| formula | method | remark | thermochemical threshold E_th(0 K) [eV] |
|---|---|---|---|
| electron-induced dipolar dissociation (DD) of an isolated In(OH) molecule into In⁺ and [OH]⁻ | PBE0-D3(BJ)//ωB97X-D3(BJ) | not checked against measurements | 8.12 |
| dissociation of an isolated IrF2Cl2 molecule into IrF2Cl and Cl⁻ upon capture of a free electron | CCSD(T)//ωB97X-D3(BJ) | not checked against measurements | -1.06 |
| dissociative electron attachment to gas-phase Ni(CO)(PH3) producing Ni(PH3)⁻ and CO | r2SCAN-D4//ωB97X-D3(BJ) | not checked against measurements; the double hybrid and the other functionals disagree | 2.37 |
| the gas-phase dissociative ionization e⁻ + FeCp(NH2) → Fe(NH2)⁺ + Cp + 2 e⁻ | B2GP-PLYP-D3(BJ)//ωB97X-D3(BJ) | not checked against measurements | 10.85 |
| gas-phase ion-pair formation e⁻ + Hf(tBu)(OMe)3 → Hf(tBu)(OMe)2⁺ + OCH3⁻ + e⁻ | B2GP-PLYP-D3(BJ)//ωB97X-D3(BJ) | not checked against measurements | 9.36 |
| the gas-phase dissociative ionization e⁻ + AlOI → AlO + I⁺ + 2 e⁻ | B2GP-PLYP-D3(BJ)//ωB97X-D3(BJ) | not checked against measurements | 13.44 |
| the gas-phase dissociative electron attachment e⁻ + BH2(CF3) → BH(CF3) + H⁻ | PBE0-D3(BJ)//ωB97X-D3(BJ) | not checked against measurements | 3.80 |
| formation of the NH3⁺/GeF4⁻ ion pair in electron collisions with free GeF4(NH3) molecules | PBE0-D3(BJ)//ωB97X-D3(BJ) | not checked against measurements | 9.25 |